DFT results

Crystal  Space group  Theory  Remark  Result  observed
VNiSi2  I4/mmm, #139  r2SCAN  -  largest atomic moment 0.42 μB; magnetisation 0.18 T; size of the spin polarisation at Fermi level 72 %; lead of parallel spins over the best other order 12 meV per magnetic atom  -
BaFe2O4 (barium monoferrite)  R-3m, #166  r2SCAN  -  largest atomic moment 3.49 μB; magnetisation 0.00 T; lead of parallel spins over the best other order -466 meV per magnetic atom  BaFe2O4 (Cmc21): ordered moment = 4.58 μB (for Fe)
ScMn2Si2  I4/mmm, #139  r2SCAN+rVV10  -  largest atomic moment 2.34 μB; magnetisation 0.00 T; size of the spin polarisation at Fermi level 0.00 %; lead of parallel spins over the best other order -29 meV per magnetic atom  -
Ti2NiBe  Pmmn  r2SCAN  -  largest atomic moment 0.36 μB; magnetisation 0.27 T; size of the spin polarisation at Fermi level 55 %; lead of parallel spins over the best other order 7 meV per magnetic atom  -
FeIrPd2  I4/mmm  r2SCAN  -  largest atomic moment 3.44 μB; magnetisation 1.04 T; size of the spin polarisation at Fermi level 41 %; lead of parallel spins over the best other order 93.7 meV per magnetic atom  -
Sr4MnO6  R-3c, #167  r2SCAN+U  -  largest atomic moment 2.70 μB; magnetisation 0.00 T; lead of parallel spins over the best other order -0.8 meV per magnetic atom  -
TiV2O6  P2/c, #13  r2SCAN+U  the magnetic order is undecided  largest atomic moment 0.83 μB; magnetisation 0.22 T; lead of parallel spins over the best other order 0.0 meV per magnetic atom  -
TiNi (nickel titanium)  P31m, #157  PBEsol  the magnetic order is undecided  largest atomic moment 0.16 μB; magnetisation 0.00 T; size of the spin polarisation at Fermi level 0.00 %; lead of parallel spins over the best other order -2 meV per magnetic atom  -